{"compound": "Magnéli phase V8O15", "method": "r2SCAN meta-GGA", "net magnetic moment [μB per atom]": 0.4}